## amorphous InGaZnO₄ quenched at 270 K/ps, H atom (neighbours Ga at 1.65 Å (which has 3 O), Zn at 1.83 Å (3 O); nearest O at 2.71 and 2.78 Å) at an O vacancy holding two H (charge 0; as two H on metals; the missing O was bonded to 1 In, 1 Ga and 2 Zn; nearest metals Ga at 1.9 Å, Zn at 2.1 Å, Zn at 3.1 Å, In at 3.3 Å and In at 3.4 Å)
LAK on r²SCAN geometries results
remark: such values missed their lab check, which had only other elements; a learned potential made the glass; includes a lasting rearrangement of the glass
²H quadrupolar coupling constant (C_Q): 0.081 MHz
quadrupole asymmetry parameter η: 0.09

## amorphous In-Ga-Zn-O (In:Ga:Zn = 3:1:2), H atom (of a hydroxyl; nearest O at 0.979 and 2.93 Å; its O has In at 2.14 Å (which has 6 O), In at 2.19 Å (6 O)) at interstitial H (charge -1; as a hydroxyl; nearest metals Zn at 2.2 Å, In at 2.4 Å, In at 2.6 Å, In at 2.7 Å and Ga at 3.0 Å)
HSE06 on r²SCAN geometries results
remark: such values missed their lab check, which had only other elements; a learned potential made the glass; metals trap two of the electrons, and in HSE06 such forms are almost never as stable as charge +1
²H quadrupolar coupling constant (C_Q): 0.258 MHz
quadrupole asymmetry parameter η: 0.08

## amorphous In-Ga-Zn oxide (In:Ga:Zn = 2:1:1), H atom (neighbours In at 1.75 Å (which has 3 O), In at 2.13 Å (5 O); nearest O at 2.60 and 2.63 Å) at interstitial H (charge -1; as H on metal; nearest metals In at 1.7 Å, In at 2.1 Å, Zn at 2.5 Å, In at 3.2 Å and In at 3.4 Å)
HSE06 on r²SCAN geometries results
remark: such values missed their lab check, which had only other elements; a learned potential made the glass; usually not the lowest form at this charge; includes a lasting rearrangement of the glass
²H quadrupolar coupling constant (C_Q): 0.064 MHz
quadrupole asymmetry parameter η: 0.26

## a-InGaO (In:Ga = 1:5), H atom (of a hydroxyl; nearest O at 0.992 and 1.61 Å; its O has Ga at 1.97 Å (which has 6 O), In at 2.21 Å (5 O), In at 2.63 Å (5 O)) at interstitial H (charge -1; as a hydroxyl; nearest metals Ga at 2.4 Å, Ga at 2.4 Å, In at 2.5 Å, In at 2.6 Å and Ga at 3.0 Å)
r²SCAN results
remark: such values missed their lab check, which had only other elements; a learned potential made the glass; metals trap two of the electrons, and in HSE06 such forms are almost never as stable as charge +1
²H quadrupolar coupling constant (C_Q): 0.204 MHz
quadrupole asymmetry parameter η: 0.09

## amorphous In-Ga-Zn-O (In:Ga:Zn = 1:3:6), H atom (neighbours Zn at 1.71 Å (which has 3 O), In at 1.84 Å (5 O); nearest O at 2.43 and 2.69 Å) at interstitial H (charge -1; as H on metal; nearest metals Zn at 1.7 Å, In at 1.8 Å, In at 2.7 Å, Zn at 3.3 Å and In at 3.4 Å)
HSE06 on r²SCAN geometries results
remark: such values missed their lab check, which had only other elements; a learned potential made the glass; usually not the lowest form at this charge
²H quadrupolar coupling constant (C_Q): 0.076 MHz
quadrupole asymmetry parameter η: 0.18

## amorphous In-Ga-Zn-O (In:Ga:Zn = 4:1:1), H atom (neighbours In at 1.86 Å (which has 4 O), In at 2.21 Å (5 O), In at 2.26 Å (4 O); nearest O at 2.46 and 2.70 Å) at an O vacancy holding two H (charge +2; as one H on metal and a hydroxyl; the missing O was bonded to 4 In; nearest metals In at 2.1 Å, In at 2.2 Å, In at 2.3 Å, In at 2.7 Å and In at 3.6 Å)
HSE06 on r²SCAN geometries results
remark: such values missed their lab check, which had only other elements; a learned potential made the glass; includes a lasting rearrangement of the glass
²H quadrupolar coupling constant (C_Q): 0.036 MHz
quadrupole asymmetry parameter η: 0.52

## amorphous In-Ga oxide (In:Ga = 1:1), H atom (neighbours Ga at 1.65 Å (which has 3 O), In at 1.95 Å (5 O); nearest O at 2.52 and 2.61 Å) at an O vacancy holding two H (charge +2; as one H on metal and a hydroxyl; the missing O was bonded to 1 In and 2 Ga; nearest metals In at 2.0 Å, Ga at 2.2 Å, Ga at 2.2 Å, Ga at 3.2 Å and In at 3.3 Å)
r²SCAN results
remark: such values missed their lab check, which had only other elements; a learned potential made the glass; the structure isn't a minimum in HSE06
²H quadrupolar coupling constant (C_Q): 0.075 MHz
quadrupole asymmetry parameter η: 0.21

## amorphous In-Ga-Zn-O (In:Ga:Zn = 5:1:3), H atom (neighbours In at 1.88 Å (which has 5 O), In at 2.06 Å (6 O); nearest O at 2.44 and 2.46 Å) at interstitial H (charge -1; as H on metal; nearest metals In at 1.9 Å, In at 2.1 Å, Ga at 2.2 Å, Zn at 3.0 Å and Zn at 3.1 Å)
HSE06 on r²SCAN geometries results
remark: such values missed their lab check, which had only other elements; a learned potential made the glass; usually not the lowest form at this charge
²H quadrupolar coupling constant (C_Q): 0.031 MHz
quadrupole asymmetry parameter η: 0.50

## a-InZnO (In:Zn = 1:2), H atom (neighbours Zn at 1.83 Å (which has 3 O), In at 1.95 Å (4 O), In at 2.16 Å (5 O); nearest O at 2.72 and 2.75 Å) at an O vacancy holding one H (charge +1; as H on metal; the missing O was bonded to 2 In and 2 Zn; nearest metals Zn at 1.9 Å, In at 2.1 Å, In at 2.3 Å, Zn at 2.9 Å and Zn at 3.5 Å)
r²SCAN results
remark: such values missed their lab check, which had only other elements; a learned potential made the glass; the sign means little, as η is near 1
²H quadrupolar coupling constant (C_Q): 0.033 MHz
quadrupole asymmetry parameter η: 0.90

## a-GaZnO (Ga:Zn = 1:1), H atom (of a hydroxyl; nearest O at 0.973 and 1.93 Å; its O has Zn at 1.97 Å (which has 4 O), Zn at 1.98 Å (4 O), Zn at 2.26 Å (4 O)) at interstitial H (charge -1; as a hydroxyl; nearest metals Zn at 2.5 Å, Ga at 2.6 Å, Zn at 2.6 Å, Zn at 2.6 Å and Zn at 2.6 Å)
r²SCAN results
remark: such values missed their lab check, which had only other elements; a learned potential made the glass; it may ionize in a larger cell; metals trap two of the electrons, and in HSE06 such forms are almost never as stable as charge +1; includes a lasting rearrangement of the glass
²H quadrupolar coupling constant (C_Q): 0.266 MHz
quadrupole asymmetry parameter η: 0.03

## amorphous In-Ga-Zn-O (In:Ga:Zn = 3:1:1), H atom (neighbours Zn at 1.93 Å (which has 3 O), In at 1.94 Å (4 O); nearest O at 2.74 and 2.81 Å) at an O vacancy holding one H (charge +1; as H on metal; the missing O was bonded to 2 In and 2 Zn; nearest metals Zn at 2.0 Å, In at 2.1 Å, In at 2.4 Å, Zn at 2.6 Å and Zn at 3.1 Å)
HSE06 on r²SCAN geometries results
remark: such values missed their lab check, which had only other elements; a learned potential made the glass; the sign means little, as η is near 1
²H quadrupolar coupling constant (C_Q): 0.030 MHz
quadrupole asymmetry parameter η: 0.93

## amorphous In-Ga-Zn-O (In:Ga:Zn = 2:1:2), H atom (neighbours Ga at 1.57 Å (which has 3 O), Zn at 2.03 Å (4 O); nearest O at 2.37 and 2.71 Å) at an O vacancy holding one H (charge +1; as H on metal; the missing O was bonded to 2 Ga and 1 Zn; nearest metals Ga at 1.8 Å, Zn at 2.1 Å, Ga at 2.3 Å, Zn at 2.9 Å and In at 3.2 Å)
r²SCAN results
remark: such values missed their lab check, which had only other elements; a learned potential made the glass
²H quadrupolar coupling constant (C_Q): 0.072 MHz
quadrupole asymmetry parameter η: 0.16

## amorphous In-Ga-Zn oxide (In:Ga:Zn = 1:3:2), H atom (of a hydroxyl; nearest O at 0.981 and 1.85 Å; its O has Zn at 1.99 Å (which has 4 O), Ga at 2.10 Å (5 O)) at interstitial H (charge -1; as a hydroxyl; nearest metals Zn at 2.3 Å, Ga at 2.4 Å, Ga at 2.4 Å, In at 2.8 Å and In at 3.2 Å)
r²SCAN results
remark: such values missed their lab check, which had only other elements; a learned potential made the glass; metals trap two of the electrons, and in HSE06 such forms are almost never as stable as charge +1; includes a lasting rearrangement of the glass
²H quadrupolar coupling constant (C_Q): 0.242 MHz
quadrupole asymmetry parameter η: 0.08

## amorphous In-Ga-Zn-O (In:Ga:Zn = 1:2:1), H atom (neighbours Ga at 1.55 Å (which has 3 O); nearest O at 2.70 and 2.71 Å) at an O vacancy holding one H (charge -1; as H on metal; the missing O was bonded to 3 In and 1 Ga; nearest metals Ga at 2.3 Å, In at 2.3 Å, In at 2.4 Å, In at 2.5 Å and Zn at 3.1 Å)
r²SCAN results
remark: such values missed their lab check, which had only other elements; a learned potential made the glass; it may ionize in a larger cell; metals trap two of the electrons, and in HSE06 such forms are almost never as stable as charge +1; includes a lasting rearrangement of the glass
²H quadrupolar coupling constant (C_Q): 0.082 MHz
quadrupole asymmetry parameter η: 0.06

## a-InZnO (In:Zn = 1:1), H atom (neighbours In at 1.95 Å (which has 4 O), In at 1.96 Å (5 O); nearest O at 2.40 and 2.50 Å) at interstitial H (charge -1; as H on metal; nearest metals In at 2.0 Å, In at 2.0 Å, Zn at 2.8 Å, In at 2.9 Å and In at 3.8 Å)
HSE06 on r²SCAN geometries results
remark: such values missed their lab check, which had only other elements; a learned potential made the glass; usually not the lowest form at this charge; the sign means little, as η is near 1
²H quadrupolar coupling constant (C_Q): -0.030 MHz
quadrupole asymmetry parameter η: 0.99

## amorphous In-Ga-Zn oxide (In:Ga:Zn = 2:2:1), H atom (neighbours Ga at 1.58 Å (which has 3 O); nearest O at 2.57 and 2.71 Å) at interstitial H (charge -1; as H on metal; nearest metals Ga at 1.6 Å, In at 2.5 Å, Zn at 3.3 Å, Zn at 3.3 Å and In at 3.3 Å)
HSE06 on r²SCAN geometries results
remark: such values missed their lab check, which had only other elements; a learned potential made the glass; usually not the lowest form at this charge
²H quadrupolar coupling constant (C_Q): 0.078 MHz
quadrupole asymmetry parameter η: 0.04